[r2SCAN] a-In–Ga–Zn–O with cation ratio In:Ga:Zn = 1:3:2, O atom (bonded to 2 Ga and 1 Zn; 3.08 Å from the defect) at an O vacancy (charge 0; the missing O was bonded to 2 Ga and 1 Zn; nearest metals Ga at 1.7 Å, Ga at 1.7 Å, Zn at 2.8 Å, Ga at 3.2 Å and Ga at 3.3 Å) (remark: such values missed their lab check; a learned potential made the glass): ¹⁷O NMR quadrupolar coupling parameter C_Q = 5.37 MHz, asymmetry parameter η of the electric field gradient tensor = 0.66
[HSE06 on r2SCAN geometries] amorphous ternary oxide containing indium and zinc in a mole ratio of 2 to 1, O atom (bonded to 2 In and 1 Zn; 2.83 Å from the defect) at an O vacancy (charge +2; the missing O was bonded to 3 In and 1 Zn; nearest metals In at 2.3 Å, In at 2.3 Å, In at 2.6 Å, Zn at 2.7 Å and In at 3.3 Å) (remark: such values missed their lab check; a learned potential made the glass; includes a lasting rearrangement of the glass): ¹⁷O NMR quadrupolar coupling parameter C_Q = 4.34 MHz
[HSE06 on r2SCAN geometries] amorphous ternary oxide containing indium and zinc in a mole ratio of 1 to 2, O atom (bonded to 1 In and 3 Zn at 1.90 to 2.24 Å), defect-free, quenched sample 7 (remark: such values missed their lab check; a learned potential made the glass): ¹⁷O NMR quadrupolar coupling parameter C_Q = 3.68 MHz
[HSE06 on r2SCAN geometries] amorphous ternary oxide containing indium and gallium in a mole ratio of 1 to 1, O atom (bonded to 2 In and 1 Ga; to 3 In and 1 Ga without the defect; 3.72 Å from the defect) at an O vacancy (charge +2; the missing O was bonded to 3 In and 1 Ga; nearest metals In at 2.0 Å, In at 2.1 Å, Ga at 2.3 Å, In at 2.5 Å and Ga at 3.3 Å) (remark: such values missed their lab check; a learned potential made the glass): ¹⁷O NMR quadrupolar coupling parameter C_Q = 6.05 MHz
[HSE06 on r2SCAN geometries] a-In–Ga–Zn–O with cation ratio In:Ga:Zn = 2:1:3, O atom (bonded to 2 In, 1 Ga and 1 Zn; 2.75 Å from the defect) at an O vacancy holding one H (charge -1; as H on metal; the missing O was bonded to 2 In and 1 Ga; nearest metals Ga at 2.0 Å, In at 2.4 Å, In at 2.4 Å, Zn at 3.1 Å and Ga at 3.1 Å) (remark: such values missed their lab check; a learned potential made the glass; it may ionize in a larger cell; metals trap two of the electrons, and in HSE06 such forms are almost never as stable as charge +1; includes a lasting rearrangement of the glass): ¹⁷O NMR quadrupolar coupling parameter C_Q = -3.35 MHz
[LAK on r2SCAN geometries] a-In–Ga–Zn–O with cation ratio In:Ga:Zn = 1:3:6, O atom (bonded to 1 In, 1 Ga and 2 Zn; 3.55 Å from the defect) at interstitial H (charge +1; as a hydroxyl; nearest metals Zn at 2.2 Å, Zn at 2.4 Å, Ga at 2.4 Å, In at 2.7 Å and Zn at 2.8 Å) (remark: such values missed their lab check; a learned potential made the glass; the sign means little, as η is near 1): ¹⁷O NMR quadrupolar coupling parameter C_Q = 4.03 MHz
[LAK on r2SCAN geometries] amorphous ternary oxide containing gallium and zinc in a mole ratio of 2 to 1, O atom (bonded to 3 Ga; 3.94 Å from the defect) at interstitial H (charge -1; as a hydroxyl; nearest metals Ga at 2.4 Å, Ga at 2.5 Å, Ga at 2.6 Å, Ga at 2.8 Å and Zn at 3.0 Å) (remark: such values missed their lab check; a learned potential made the glass; metals trap two of the electrons; includes a lasting rearrangement of the glass): ¹⁷O NMR quadrupolar coupling parameter C_Q = 6.11 MHz
[HSE06 on r2SCAN geometries] amorphous In-Zn oxide (In:Zn = 1:3), O atom (bonded to 1 In and 3 Zn; 3.87 Å from the defect) at two interstitial H from a split H2 (charge 0; as one H on metal and a hydroxyl; the metals nearest to either H are Zn at 1.6 Å, Zn at 1.7 Å, Zn at 2.5 Å, Zn at 2.5 Å and In at 2.7 Å) (remark: such values missed their lab check; a learned potential made the glass; includes a lasting rearrangement of the glass): ¹⁷O NMR quadrupolar coupling parameter C_Q = -1.45 MHz